According to PET-OMAD-S (machine-learned potential), Sn2PbP2Se6 (space group P-3) has a Hill shear modulus of 11.29 GPa, an E_VRH of 30.76 GPa, a c11 of 51.04 GPa, a c12 of 35.07 GPa, a c13 of 25.69 GPa and a c33 of 59.55 GPa.
At the PET-OMAD-S (machine-learned potential) level, TiTaMoRh (space group F-43m) shows a Hill shear modulus of 93.86 GPa, an E_VRH of 244.6 GPa, a c11 of 355.0 GPa, a c12 of 133.1 GPa, a c44 of 83.91 GPa and a ν_VRH of 0.303.